DFT results

Q: What does BLYP give for MgAu2Al (space group P63/mmc)?
A: The density of states within about 0.2 eV of the Fermi level is 0.224 states/eV per atom.

Q: What does r²SCAN+rVV10 give for Co4PtNi (space group P6/mmm) (at 3 GPa)?
A: The density of states within about 0.2 eV of the Fermi level is 0.727 states/eV per atom, the spin polarisation near the Fermi level is -64.45 % and the largest spin moment on one atom is 2.084 μB.

Q: What does r2SCAN give for YPdRhGe2 (space group I-4m2)?
A: The density of states within about 0.2 eV of the Fermi level is 0.623 states/eV per atom, the Drude plasma energy (mean over directions) is 3.748 eV, the Drude plasma energy (in the basal plane) is 3.042 eV, the Drude plasma energy (along c) is 4.862 eV, the resistivity times mean free path, ρλ (mean over directions) is 18.70 10⁻¹⁶ Ω m² and the resistivity times mean free path, ρλ (in the basal plane) is 22.91 10⁻¹⁶ Ω m².

Task: estimate the optB88-vdW result for orthorhombic BaCuInSn₂ (space group No. 44).
Answer: density of states within about 0.2 eV of the Fermi level 0.318 states/eV per atom

Task: estimate the r2SCAN result for orthorhombic MnPtNi₄ (space group No. 65) (uniaxially strained by -0.75% along [100]).
Answer: density of states within about 0.2 eV of the Fermi level 0.716 states/eV per atom, spin polarisation near the Fermi level -49.73 %, largest spin moment on one atom 3.789 μB, energy relative to the unstrained cell 0.345 meV/atom and uniaxial stress, positive in tension -1.216 GPa

Q: What does HISS+SOC give for orthorhombic BaReN₃ (space group No. 63)?
A: The density of states within about 0.2 eV of the Fermi level is 0.283 states/eV per atom.

Q: What does LAK give for cubic CaAlLaGa (space group No. 216) (using the CaMgLaGa cell parameters)?
A: The density of states within about 0.2 eV of the Fermi level is 0.638 states/eV per atom and the mean Fermi velocity is 5.572 10⁵ m/s.

Q: What does optB86b-vdW give for orthorhombic TaWMo₂ (space group No. 65)?
A: The density of states within about 0.2 eV of the Fermi level is 0.438 states/eV per atom and the mean Fermi velocity is 7.273 10⁵ m/s.